Simulation summary

YSc₂InN₄ (space group R3m) was studied in DFT (r2SCAN) (remark: doubtful), where its hole effective mass (harmonic mean over directions) equals 0.425 m_e. Within MVS, MgCdO₂ (space group Pmmn) is found to have a hole effective mass (harmonic mean over directions) of 1.297 m_e. Ba2CaB2Se6 (space group C2/m) was studied in HISS, where its hole effective mass (harmonic mean over directions) equals 0.566 m_e and its frequency of the highest optical mode at Γ in the computed cell equals 776.9 1/cm. Ba2RhVO6 (space group Fm-3m) was studied in hybrid DFT (HSE06) (remark: doubtful), where its hole effective mass (harmonic mean over directions) equals 2.182 m_e. Within HSE06+D3(BJ), In₂AlGaO₆ (space group Cm) is found to have a hole effective mass (harmonic mean over directions) of 1.479 m_e, a Voigt–Reuss–Hill shear modulus of 47.59 GPa, a Young's modulus E in the Hill approximation of 119.0 GPa, a frequency of the highest optical mode at Γ in the computed cell of 807.2 1/cm, a ΔH_mix relative to InAlO₃ (Cmc21) and InGaO₃ (Cmc21) of 2.201 meV/atom and a Poisson's ratio (Hill) of 0.251. Within DFT (r2SCAN), strontium carbonate (space group P2₁/m) is found to have a hole effective mass (harmonic mean over directions) of 2.024 m_e and a frequency of the highest optical mode at Γ in the computed cell of 1471 1/cm. KBaI₃ (space group Cmcm) was studied in DFT (LDA), where its hole effective mass (harmonic mean over directions) equals 1.163 m_e. Within DFT-PBEsol, CsSrInBr₆ (space group P312) (remark: doubtful) is found to have a hole effective mass (harmonic mean over directions) of 9.069 m_e.